Si3H8* + F* → SiH3SiH2SiH2* + HF* on Si-terminated NbSi2(10-12) | RPBE//rev-vdW-DF2 (remark: not checked against measurements) | reaction energy at infinite separation of the adsorbed species 0.42 eV
clean tungsten (110) surface, bis(ethylbenzene)molybdenum adsorbed on a full inhibitor layer of ethanol (bound by EtOH → C2H5O* + ½ H2; 6.7 per nm²), less one molecule per cell,, 1.48 nm² supercell | transition-state theory on optB88-vdW//r2SCAN+rVV10 (remark: not checked against measurements; a better pose may have been missed; the reference layer relaxed to a lower form; with estimated vibrations) | log10(k_des/s⁻¹) for molecular desorption at 150 °C 11.9
0°-aligned MoS2 homobilayer with a lateral offset midway between those of AbA BcB and AbA CaC stacking, P = 1 GPa along the layer normal, ABC notation starting at the bottom, uppercase for anion sites | rev-vdW-DF2 (remark: not checked against measurements; sensitive to the choice of valence shells) | total energy (enthalpy under pressure) referenced to AbA BcB stacking 22.40 meV per unit cell | interlayer spacing d (between the facing atomic planes) 3.020 Å
neutral He atom interacting with a neutral Si atom in vacuum, energies in the center-of-mass system, collision at zero impact parameter, lowest state found | scalar-relativistic Hartree-Fock (remark: not checked against measurements) | r_min at 1000 eV 0.1649 Å | r_min at 3000 eV 0.0823 Å